Computed values

When monoclinic Au$_{2}$Sr$_{3}$Ge$_{4}$ (space group #12) is calculated with r²SCAN, the average Sr Bader charge is 1.44 e, the average Au Bader charge is -1.08 e and the average Ge Bader charge is -0.54 e.
When ScHfRu2 (space group P4/mmm) is calculated with r²SCAN, the average Sc Bader charge is 1.52 e, the average Hf Bader charge is 1.49 e and the average Ru Bader charge is -1.51 e.
We ran r²SCAN on Cu6Zn (space group R-3) and found that its average Cu Bader charge is -0.03 e and its average Zn Bader charge is 0.19 e.
We ran r²SCAN on cubic Os$_{3}$U (space group #221) and found that its average U Bader charge is 1.38 e and its average Os Bader charge is -0.46 e.
When monoclinic FeSrP$_{2}$O$_{7}$ (space group #14) is calculated with r2SCAN+U, the average Sr Bader charge is 1.72 e, the average Fe Bader charge is 1.52 e, the average P Bader charge is 3.88 e and the average O Bader charge is -1.57 e.
We ran r2SCAN+rVV10 on triclinic C$_{20}$H$_{24}$Cl$_{4}$N$_{6}$Zn$_{2}$ (space group #2) and found that its average N Bader charge is -1.34 e, its average H Bader charge is 0.09 e, its average Zn Bader charge is 1.18 e, its average C Bader charge is 0.31 e and its average Cl Bader charge is -0.68 e.
When orthorhombic ZrAgSr$_{2}$Se$_{5}$ (space group #36) is calculated with r2SCAN+rVV10, the average Ag Bader charge is 0.24 e, the average Sr Bader charge is 1.51 e, the average Zr Bader charge is 2.05 e and the average Se Bader charge is -1.06 e.
We ran r²SCAN on tetragonal Pd$_{5}$SbSe (space group #123) and found that its average Pd Bader charge is -0.08 e, its average Sb Bader charge is 0.61 e and its average Se Bader charge is -0.19 e.
When VMnNi2 (space group P4/mmm) is calculated with r²SCAN, the average V Bader charge is 0.96 e, the average Mn Bader charge is 0.27 e and the average Ni Bader charge is -0.61 e.
When AlB2-type holmium diboride is calculated with r²SCAN, the average Ho Bader charge is 1.55 e and the average B Bader charge is -0.77 e.
When tetragonal AgGe$_{2}$Te$_{4}$ (space group #111) is calculated with r2SCAN+rVV10, the average Ag Bader charge is 0.07 e, the average Ge Bader charge is 0.40 e and the average Te Bader charge is -0.22 e.
When Sr2Zn4Ga3Ge (space group P-4m2) is calculated with r²SCAN, the average Sr Bader charge is 1.37 e, the average Zn Bader charge is -0.21 e, the average Ga Bader charge is -0.44 e and the average Ge Bader charge is -0.60 e.
When orthorhombic InBa$_{2}$SbTe$_{5}$ (space group #62) is calculated with r2SCAN+rVV10, the average Ba Bader charge is 1.41 e, the average In Bader charge is 0.78 e, the average Sb Bader charge is 0.65 e and the average Te Bader charge is -0.85 e.
We ran r²SCAN on orthorhombic Al$_{2}$HfSc$_{5}$ (space group #55) and found that its average Sc Bader charge is 1.01 e, its average Hf Bader charge is -0.95 e and its average Al Bader charge is -2.04 e.
We ran r²SCAN on monoclinic Au$_{2}$Pd$_{3}$Zr$_{2}$ (space group #12) and found that its average Zr Bader charge is 1.80 e, its average Pd Bader charge is -0.60 e and its average Au Bader charge is -0.89 e.
We ran r2SCAN+rVV10 on triclinic C$_{11}$H$_{10}$BrF$_{3}$N$_{2}$O$_{3}$S (space group #2) and found that its average F Bader charge is -0.68 e.
When monoclinic RhLi$_{5}$O$_{4}$ (space group #10) is calculated with r²SCAN, the average Li Bader charge is 0.88 e, the average Rh Bader charge is 1.20 e and the average O Bader charge is -1.40 e.
When orthorhombic SnGa$_{2}$Se$_{4}$ (space group #66) is calculated with r2SCAN+rVV10, the average Ga Bader charge is 1.07 e, the average Sn Bader charge is 1.04 e and the average Se Bader charge is -0.80 e.
We ran r²SCAN on monoclinic Ir$_{4}$La$_{5}$Ca (space group #12) and found that its average Ca Bader charge is 1.32 e, its average La Bader charge is 1.28 e and its average Ir Bader charge is -1.94 e.
We ran r²SCAN on orthorhombic Al$_{4}$GaTi (space group #36) and found that its average Ti Bader charge is 0.96 e, its average Ga Bader charge is -1.11 e and its average Al Bader charge is 0.04 e.
When Y2Cu2Al (space group P4/mbm) is calculated with r²SCAN, the average Y Bader charge is 1.57 e, the average Cu Bader charge is -1.31 e and the average Al Bader charge is -0.53 e.
We ran r²SCAN on rhombohedral Cu$_{3}$Ba (space group #166) and found that its average Ba Bader charge is 1.16 e and its average Cu Bader charge is -0.39 e.
When tetragonal Sn$_{2}$Rh$_{2}$La (space group #139) is calculated with r²SCAN, the average La Bader charge is 1.57 e, the average Rh Bader charge is -0.79 e and the average Sn Bader charge is 0.01 e.
We ran r²SCAN on BaAu4Sn12 (space group Im-3) and found that its average Ba Bader charge is 1.28 e, its average Au Bader charge is -1.02 e and its average Sn Bader charge is 0.23 e.